Simulation summary

According to HSE06 on r2SCAN geometries, a Ga atom (bonded to 4 O; 2.92 Å from the defect) at interstitial H (charge +1; as a hydroxyl; nearest metals In at 2.5 Å, In at 2.7 Å, Ga at 2.7 Å, Ga at 2.9 Å and In at 3.1 Å) in am-InGaZnO4 (remark: such values missed their lab check; a learned potential made the glass) has a ⁷¹Ga QCC (C_Q) of 16.1 MHz. At the LAK on r2SCAN geometries level, a Ga atom (bonded to 4 O; 3.72 Å from the defect) at an O vacancy holding one H (charge -1; as H on metal; the missing O was bonded to 1 In, 1 Ga and 2 Zn; nearest metals Zn at 1.9 Å, Zn at 1.9 Å, In at 2.5 Å, Ga at 2.9 Å and In at 3.4 Å) in a-InGaZnO (In:Ga:Zn = 1:1:2) (remark: such values missed their lab check; a learned potential made the glass; it may ionize in a larger cell; metals trap two of the electrons, and in HSE06 such forms are almost never as stable as charge +1; includes a lasting rearrangement of the glass) shows a ⁷¹Ga QCC (C_Q) of -16.7 MHz. At the HSE06 on r2SCAN geometries level, a Ga atom (bonded to 4 O; 3.30 Å from the defect) at interstitial H (charge -1; as a hydroxyl; nearest metals In at 2.6 Å, In at 2.6 Å, In at 2.8 Å, Zn at 3.1 Å and In at 3.2 Å) in amorphous In-Ga-Zn oxide (In:Ga:Zn = 2:2:1) (remark: such values missed their lab check; a learned potential made the glass; metals trap two of the electrons, and in HSE06 such forms are almost never as stable as charge +1; includes a lasting rearrangement of the glass) shows a ⁷¹Ga QCC (C_Q) of -19.0 MHz. At the LAK on r2SCAN geometries level, a Ga atom (bonded to 4 O; 3.07 Å from the defect) at interstitial H (charge -1; as H on metal; nearest metals Ga at 1.5 Å, Ga at 3.0 Å, In at 3.0 Å, Ga at 3.1 Å and Ga at 3.2 Å) in amorphous In-Ga oxide (In:Ga = 3:1) (remark: such values missed their lab check; a learned potential made the glass; usually not the lowest form at this charge) shows a ⁷¹Ga QCC (C_Q) of 24.2 MHz. At the HSE06 on r2SCAN geometries level, a Ga atom (bonded to 4 O at 1.83 to 1.86 Å) in am-Ga2O3 (quenched structure 1, no defects) (remark: such values missed their lab check; a learned potential made the glass) shows a ⁷¹Ga QCC (C_Q) of -17.6 MHz. According to HSE06 on r2SCAN geometries, a Ga atom (bonded to 4 O; 3.66 Å from the defect) at an O vacancy (charge +2; the missing O was bonded to 2 In and 1 Ga; nearest metals In at 2.2 Å, Ga at 2.3 Å, In at 2.6 Å, In at 3.0 Å and Ga at 3.4 Å) in a-InGaZnO (In:Ga:Zn = 3:2:1) (remark: such values missed their lab check; a learned potential made the glass) has a ⁷¹Ga QCC (C_Q) of 12.8 MHz. At the r2SCAN with semicore states level, a Ga atom (bonded to 5 O at 1.83 to 2.05 Å) in amorphous In-Ga-O with In:Ga = 2:1 (quenched structure 1, no defects) (remark: such values missed their lab check; a learned potential made the glass; the sign means little, as η is near 1) shows a ⁷¹Ga QCC (C_Q) of 14.4 MHz. According to LAK on r2SCAN geometries, a Ga atom (bonded to 4 O; 3.82 Å from the defect) at an O vacancy holding one H (charge -1; as H on metal; the missing O was bonded to 1 In and 2 Zn; nearest metals Zn at 1.8 Å, In at 2.1 Å, Zn at 2.8 Å, Zn at 2.8 Å and Zn at 3.0 Å) in a-InGaZnO (In:Ga:Zn = 1:3:6) (remark: such values missed their lab check; a learned potential made the glass; it may ionize in a larger cell; metals trap two of the electrons, and in HSE06 such forms are almost never as stable as charge +1) has a ⁷¹Ga QCC (C_Q) of 25.6 MHz. At the HSE06 on r2SCAN geometries level, a Ga atom (bonded to 4 O; 3.66 Å from the defect) at an O vacancy (charge 0; the missing O was bonded to 4 In; nearest metals In at 1.9 Å, In at 2.1 Å, In at 2.2 Å, Ga at 3.3 Å and In at 3.6 Å) in amorphous In-Ga-O with In:Ga = 1:2 (remark: such values missed their lab check; a learned potential made the glass) shows a ⁷¹Ga QCC (C_Q) of 20.5 MHz. At the HSE06 on r2SCAN geometries level, a Ga atom (bonded to 5 O; 3.20 Å from the defect) at interstitial H (charge -1; as H on metal; nearest metals Zn at 1.6 Å, Ga at 1.8 Å, In at 3.1 Å, Ga at 3.2 Å and Ga at 3.2 Å) in a-InGaZnO (In:Ga:Zn = 1:2:1) (remark: such values missed their lab check; a learned potential made the glass; usually not the lowest form at this charge) shows a ⁷¹Ga QCC (C_Q) of 13.7 MHz. According to LAK on r2SCAN geometries, a Ga atom (bonded to 4 O; 3.75 Å from the defect) at an O vacancy holding two H (charge 0; as two H on metals; the missing O was bonded to 2 In and 2 Zn; nearest metals Zn at 2.0 Å, In at 2.1 Å, In at 2.2 Å, Zn at 2.5 Å and Zn at 3.4 Å) in a-InGaZnO (In:Ga:Zn = 2:1:1) (remark: such values missed their lab check; a learned potential made the glass) has a ⁷¹Ga QCC (C_Q) of -19.5 MHz. According to r²SCAN, a Ga atom (bonded to 4 O; 3.69 Å from the defect) at an O vacancy holding one H (charge -1; as H on metal; the missing O was bonded to 1 In, 1 Ga and 1 Zn; nearest metals Ga at 2.0 Å, In at 2.1 Å, Zn at 2.4 Å, In at 3.2 Å and Zn at 3.5 Å) in amorphous In-Ga-Zn oxide (In:Ga:Zn = 1:1:4) (remark: such values missed their lab check; a learned potential made the glass; it may ionize in a larger cell; metals trap two of the electrons, and in HSE06 such forms are almost never as stable as charge +1) has a ⁷¹Ga QCC (C_Q) of 11.1 MHz and a quadrupolar asymmetry of 0.63. At the r2SCAN with semicore states level, a Ga atom (bonded to 4 O at 1.81 to 1.96 Å) in amorphous Ga-Zn-O with Ga:Zn = 1:1 (quenched structure 1, no defects) (remark: such values missed their lab check; a learned potential made the glass) shows a ⁷¹Ga QCC (C_Q) of 26.6 MHz. At the LAK on r2SCAN geometries level, a Ga atom (bonded to 5 O; 3.43 Å from the defect) at an O vacancy (charge 0; the missing O was bonded to 3 In and 1 Zn; nearest metals In at 1.9 Å, In at 2.2 Å, Zn at 2.3 Å, In at 2.3 Å and Zn at 3.2 Å) in a-InGaZnO (In:Ga:Zn = 4:2:3) (remark: such values missed their lab check; a learned potential made the glass; it may ionize in a larger cell) shows a ⁷¹Ga QCC (C_Q) of 11.8 MHz. According to HSE06 on r2SCAN geometries, a Ga atom (bonded to 5 O; 2.67 Å from the defect) at interstitial H (charge +1; as a hydroxyl; nearest metals In at 2.5 Å, Zn at 2.5 Å, Zn at 2.5 Å, Ga at 2.7 Å and Ga at 3.0 Å) in a-InGaZnO (In:Ga:Zn = 3:1:2) (remark: such values missed their lab check; a learned potential made the glass) has a ⁷¹Ga QCC (C_Q) of 24.5 MHz. According to HSE06 on r2SCAN geometries, a Ga atom (bonded to 4 O; 3.87 Å from the defect) at interstitial H (charge -1; as H on metal; nearest metals In at 1.8 Å, In at 2.2 Å, Ga at 2.9 Å, In at 3.0 Å and Zn at 3.7 Å) in amorphous In-Ga-Zn oxide (In:Ga:Zn = 3:1:1) (remark: such values missed their lab check; a learned potential made the glass; usually not the lowest form at this charge; includes a lasting rearrangement of the glass) has a ⁷¹Ga QCC (C_Q) of -19.0 MHz. According to HSE06 on r2SCAN geometries, a Ga atom (bonded to 4 O; 2.68 Å from the defect) at interstitial H (charge -1; as a hydroxyl; nearest metals Zn at 2.5 Å, In at 2.6 Å, In at 2.6 Å, Ga at 2.7 Å and Zn at 2.9 Å) in a-InGaZnO (In:Ga:Zn = 5:1:6) (remark: such values missed their lab check; a learned potential made the glass; it may ionize in a larger cell; metals trap two of the electrons, and in HSE06 such forms are almost never as stable as charge +1) has a ⁷¹Ga QCC (C_Q) of 17.1 MHz. According to LAK on r2SCAN geometries, a Ga atom (bonded to 4 O; 3.45 Å from the defect) at interstitial H (charge -1; as H on metal; nearest metals Ga at 1.6 Å, In at 2.5 Å, Ga at 3.0 Å, Ga at 3.2 Å and Ga at 3.5 Å) in amorphous In-Ga-O with In:Ga = 1:5 (remark: such values missed their lab check; a learned potential made the glass; usually not the lowest form at this charge) has a ⁷¹Ga QCC (C_Q) of -12.5 MHz. According to r²SCAN, a Ga atom (bonded to 6 O; to 5 O without the defect; 3.97 Å from the defect) at an O vacancy (charge +2; the missing O was bonded to 1 In and 2 Ga; nearest metals Ga at 2.4 Å, In at 2.5 Å, Ga at 2.9 Å, Ga at 2.9 Å and Ga at 3.3 Å) in amorphous In-Ga-Zn oxide (In:Ga:Zn = 1:4:1) (remark: such values missed their lab check; a learned potential made the glass; the sign means little, as η is near 1) has a ⁷¹Ga QCC (C_Q) of 11.2 MHz and a quadrupolar asymmetry of 0.98. According to r²SCAN, a Ga atom (bonded to 4 O; 2.74 Å from the defect) at an O vacancy (charge 0; the missing O was bonded to 2 In and 1 Ga; nearest metals Ga at 1.6 Å, In at 1.7 Å, In at 2.2 Å, Zn at 2.7 Å and Ga at 2.7 Å) in a-InGaZnO (In:Ga:Zn = 1:3:2) (remark: such values missed their lab check; a learned potential made the glass) has a ⁷¹Ga QCC (C_Q) of 20.5 MHz and a quadrupolar asymmetry of 0.77.